{"compound": "In2Ga2PAs3", "space_group": "P3m1", "system": "+3.6% uniaxial strain along [0001]", "method": "DFT (r2SCAN)", "remark": "without LO-TO splitting", "top zone-centre optical mode [1/cm]": 312}
{"compound": "In2PSb", "space_group": "R3m", "system": "on the lattice of In2AsSb", "method": "PET-MAD-S 1.6 (machine-learned potential)", "remark": "without LO-TO splitting", "top zone-centre optical mode [1/cm]": 303}